Simulation summary

With harmonic transition-state theory on RPBE//rev-vdW-DF2, we obtain for C2* → 2 C* on the Si-terminated NiSi2(111) surface (remark: the surface itself rearranges; a much lower path may exist) a log10 k_fwd (s⁻¹) at 200 °C of -18.3, a log10 k_fwd (s⁻¹) at 300 °C of -12.9, a log10 k_fwd (s⁻¹) at 400 °C of -9.1 and a log10 of the reverse reaction rate per site in s⁻¹ at unit coverages and 300 °C of 1.6.